Calculated properties

At the RPBE//rev-vdW-DF2 level, the reaction Ru(EtCp)(dmpd)(g) + 4 CH3CH(CH3)OH(g) → Ru(s) + 4 CH3C(CH3)O(g) + 7 C2H4(g) (dmpd: 2,4-dimethylpentadienyl) (remark: this method missed its lab check, putting depositions too far uphill) shows a ΔE_elec of reaction of 3.20 eV, a Gibbs free energy change at 200 °C for gaseous reactants and products each at 1 bar of -2.65 eV, a Gibbs free energy change at 300 °C for gaseous reactants and products each at 1 bar of -3.72 eV and a Gibbs free energy change at 400 °C for gaseous reactants and products each at 1 bar of -4.78 eV.

According to optB88-vdW//rev-vdW-DF2, the reaction MoO2F2(g) + 2 NH3(g) → Mo(s) + N2(g) + 2 H2O(g) + 2 HF(g) (remark: this method missed its lab check, putting depositions too far uphill) has a ΔE_elec of reaction of 2.33 eV, a Gibbs free energy change at 200 °C for gaseous reactants and products each at 1 bar of 0.96 eV, a Gibbs free energy change at 300 °C for gaseous reactants and products each at 1 bar of 0.70 eV and a Gibbs free energy change at 400 °C for gaseous reactants and products each at 1 bar of 0.44 eV.

At the rev-vdW-DF2 level, the reaction 1/2 [RhCl(PF3)2]2(g) + 1/2 SiH4(g) → Rh(s) + 2 PF3(g) + 1/2 SiCl2(g) + H2(g) (remark: this method missed its lab check, putting depositions too far uphill) shows a ΔE_elec of reaction of 0.95 eV, a Gibbs free energy change at 200 °C for gaseous reactants and products each at 1 bar of -1.07 eV, a Gibbs free energy change at 300 °C for gaseous reactants and products each at 1 bar of -1.44 eV and a Gibbs free energy change at 400 °C for gaseous reactants and products each at 1 bar of -1.82 eV.